DFT results

orthorhombic HHgOF in Pnma, #62 by HSE06 hybrid DFT => density ρ 7.325 g/cm3, average nearest-neighbor distance 1.477 Å, a 12.00 Å, unit-cell edge length b 3.606 Å, c 4.960 Å, mean distance d_avg of the 6 nearest atoms from the Hg site 2.376 Å
tetragonal Ta5NbN6 in I4/mmm, #139 by r2SCAN meta-GGA => density ρ 11.84 g/cm3, average nearest-neighbor distance 2.102 Å, a 6.027 Å, c 8.351 Å, average distance between Nb and its 4 nearest neighbours 2.143 Å, average distance between Ta and its 4 nearest neighbours 2.111 Å